Simulation summary

We ran PBEsol on the point defect P(Si) in SiGe3 (No. 115) (1-in-8 replacement) and found that its lattice constant a is 3.974 Å, its lattice constant c is 5.600 Å, its mean distance from the doped site to its 4 nearest neighbours is 2.420 Å and its change in volume per atom is 0.458 %. We ran rVV10 on the titanium molybdenum sulfide TiMoS4 (No. 2) and found that its lattice constant a is 3.336 Å, its lattice constant b is 5.789 Å, its lattice constant c is 6.730 Å, its density is 4.003 g/cm³, its mean distance to the nearest neighbour is 2.441 Å and its mean distance from Ti to its 6 nearest neighbours is 2.438 Å. We ran PBE on the gallium aluminum nitride GaAlN2 (No. 160) and found that its lattice constant a is 3.164 Å, its lattice constant c is 15.50 Å, its density is 4.622 g/cm³, its mean distance to the nearest neighbour is 1.918 Å and its shortest distance between two atoms is 1.898 Å. When ScInSi2O7 (No. 5) is calculated with PBE, the lattice constant a is 6.649 Å, the lattice constant b is 8.673 Å and the lattice constant c is 4.751 Å. When the lead titanium tin oxide Pb2TiSnO6 (No. 107) is calculated with PBEsol, the lattice constant a is 5.656 Å and the lattice constant c is 8.082 Å. We ran PBEsol on Zn2SeTe (No. 8) (ε_biaxial = -1.5%, strain plane (11-20)) and found that its lattice constant a is 7.040 Å, its lattice constant b is 4.201 Å and its lattice constant c is 6.682 Å. We ran PBE on InSi2VO8 (No. 119) and found that its lattice constant a is 6.478 Å and its lattice constant c is 5.986 Å. When the lutetium ruthenium boride LuRuB4 (No. 55) is calculated with r2SCAN, the lattice constant a is 5.895 Å, the lattice constant b is 11.39 Å and the lattice constant c is 3.499 Å. We ran PBEsol on Pd substituting for Pt (5-fold site) in MoPt2Si3 (Pmc21) (12.5% Pd) and found that its lattice constant a is 3.476 Å, its lattice constant b is 9.160 Å, its lattice constant c is 5.486 Å, its mean distance from the doped site to its 5 nearest neighbours is 2.454 Å and its change in volume per atom is -0.174 %. We ran PBEsol on C substituting for N (next to 1 Ge) in CdGeN2 (P3m1) (25% C) and found that its lattice constant a is 3.250 Å, its lattice constant c is 5.893 Å, its mean distance from the doped site to its nearest neighbour is 1.877 Å and its change in volume per atom is 0.476 %. When zircon dysprosium vanadate is calculated with PBEsol, the lattice constant a is 7.125 Å, the lattice constant c is 6.243 Å, the density is 5.814 g/cm³, the mean distance to the nearest neighbour is 1.808 Å and the mean distance from Dy to its 8 nearest neighbours is 2.356 Å. As measured, it has a = 7.143, c = 6.313 Å (zircon). We ran PBEsol on SiGe (No. 156) and found that its lattice constant a is 3.914 Å and its lattice constant c is 12.92 Å. We ran PBEsol on Al substituting for Cd (site 2 of 3) in Cd5ZnSe6 (R3) (1 in 10) and found that its lattice constant a is 7.345 Å, its lattice constant c is 20.77 Å, its mean distance from the doped site to its 4 nearest neighbours is 2.451 Å and its change in volume per atom is -0.058 %. When HfMoN2O2 (No. 12) is calculated with r2SCAN, the lattice constant a is 12.95 Å, the lattice constant b is 3.915 Å, the lattice constant c is 6.834 Å, the density is 6.703 g/cm³, the mean distance to the nearest neighbour is 1.910 Å and the β of the conventional cell is 107.0 °. When TaMoCN (No. 156) is calculated with r2SCAN, the lattice constant a is 2.925 Å and the lattice constant c is 17.32 Å. We ran r2SCAN on the cadmium zinc telluride CdZn2Te3 (No. 186) and found that its lattice constant a is 4.407 Å and its lattice constant c is 21.93 Å. We ran PBE on the point defect Hf(Ti) in lithium titanium oxide LiTiO2 (No. 141) (1-in-8 replacement) and found that its lattice constant a is 4.109 Å, its lattice constant c is 8.556 Å, its mean distance from the doped site to its 6 nearest neighbours is 2.091 Å and its change in volume per atom is 2.546 %. We ran PBEsol on Hf2Si2PI (No. 99) and found that its lattice constant a is 3.558 Å, its lattice constant c is 8.885 Å, its density is 8.430 g/cm³, its mean distance to the nearest neighbour is 2.659 Å and its mean distance from I to its 13 nearest neighbours is 3.308 Å. When the point defect Tc(Re) in ReNCl4 (rhenium nitride tetrachloride) (No. 79) (1-in-4 replacement) is calculated with rev-vdW-DF2, the lattice constant a is 8.174 Å, the lattice constant c is 4.003 Å and the change in volume per atom is -0.543 %. When As substituting for S (next to 3 Mo) in TiMoS2Se2 (P3m1) (1 in 8) is calculated with rVV10, the lattice constant a is 3.388 Å, the lattice constant c is 12.42 Å, the mean distance from the doped site to its 3 nearest neighbours is 2.579 Å and the change in volume per atom is 0.254 %. We ran PBE on tetragonal PbTiO3 (P4mm) (under +0.5% of biaxial strain in the (001) plane) and found that its lattice constant a is 3.861 Å and its lattice constant c is 4.710 Å. When unstrained PbTiO3 (P4mm) is measured, a = 3.896 Å (perovskite cell, c/a 1.063). We ran PBE on the point defect In(Mg) in magnesium cadmium zinc oxide MgCdZn2O4 (No. 6) (1-in-4 replacement) and found that its lattice constant a is 5.479 Å, its lattice constant b is 3.389 Å, its lattice constant c is 5.920 Å, its mean distance from the doped site to its 4 nearest neighbours is 2.131 Å and its change in volume per atom is 2.493 %. We ran PBE on the point defect Ga(Si) (site 2 of 3) in Ge3Si5 (No. 35) (doped with 5% gallium) and found that its lattice constant a is 7.887 Å, its lattice constant b is 7.905 Å, its lattice constant c is 5.594 Å, its mean distance from the doped site to its 4 nearest neighbours is 2.447 Å and its change in volume per atom is 0.594 %. When Hf substituting for Ti in ZrTiC2 (R-3m) (1 in 7) is calculated with PBEsol, the lattice constant a is 3.196 Å, the lattice constant c is 15.59 Å, the mean distance from the doped site to its 6 nearest neighbours is 2.258 Å and the change in volume per atom is 1.617 %.